Zr2Ir2InAl [P-6m2] | HSE03 | density of states within about 0.2 eV of the Fermi level: 0.447 states/eV per atom
beta-brass (CuZn) | WC | density of states within about 0.2 eV of the Fermi level: 0.245 states/eV per atom | mean Fermi velocity: 13.56 10⁵ m/s
Ga3AlNAs3 [P3m1] | HSE06 | density of states within about 0.2 eV of the Fermi level: 0.037 states/eV per atom
Co2Pt [Cmcm], uniaxial ε_[100] = -3.6%, ε_⊥ = 0 | LDA | density of states within about 0.2 eV of the Fermi level: 0.811 states/eV per atom | spin polarisation near the Fermi level: -49.70 % | largest spin moment on one atom: 1.682 μB | magnetocrystalline anisotropy (positive for an easy axis): 0.301 meV/atom | magnetocrystalline anisotropy per volume (positive for an easy axis): 4.248 MJ/m³ | orbital moment of the most magnetic element: 0.041 μB